DFT results

HfZr2TaSe8 (space group P2/m) was studied in rVV10, where its electronic density of states near the Fermi level (within about 0.4 eV) equals 0.328 states/eV per atom.

A (100)-oriented surface of CaScTiPt2 (space group I-4m2) (10.9 Å thick layer) was studied in r2SCAN, where its electronic density of states near the Fermi level (within about 0.2 eV) equals 0.993 states/eV per atom.

A (100)-oriented surface of Rh2InSn (space group I4/mmm) (6.5 Å thick layer) was studied in SCAN+rVV10, where its specific surface energy equals 1.2 J m⁻².

Within SCAN+rVV10, a neutral missing Ti atom (site 2 of 3) in HfTi3O8 (space group Cm) (36 atoms per supercell, pure elements as reference) (remark: doubtful: it includes the strain energy of another functional's geometry) is found to have an E_form of 16.7 eV.

Mg2Zn3S5 (space group C2) was studied in HSE06, where its incompressibility equals 68 GPa.

Ga at the Al position in HfTi3Al2 (space group P-3m1) (1-in-12 replacement) was studied in r²SCAN+rVV10, where its electronic density of states near the Fermi level (within about 0.4 eV) equals 0.918 states/eV per atom.

Mg3La3PdAu2 (space group P31m) was studied in HSE06, where its electronic density of states near the Fermi level (within about 0.4 eV) equals 0.704 states/eV per atom.

Bi at the Sb position (site 3 of 4) in La4Ni3Sb8 (space group P-4m2) (with 12.5% bismuth) was studied in PBEsol, where its electronic density of states near the Fermi level (within about 0.4 eV) equals 0.590 states/eV per atom.

Ti2Ru3Al (space group P4/mmm) was studied in r2SCAN, where its electronic density of states near the Fermi level (within about 0.2 eV) equals 0.378 states/eV per atom.

Within mBEEF, a (10-10)-oriented surface of Co3Ni3Cu (space group P63/m) (11.3 Å thick layer) is found to have a magnetic moment of 1.1 μB/atom.

Within HSE12s+SOC, a (010)-oriented surface of Cu2HgSiS3Se (space group Cm) (7.8 Å thick layer) is found to have a conduction band minimum below the vacuum level of 4.3 eV.

Within rev-vdW-DF2, Zr substituting for Hf in Hf2AlGe4 (space group P-4m2) (1 in 8) (remark: doubtful: it includes the strain energy of another functional's geometry) is found to have a substitution energy E_sub of -0.4 eV.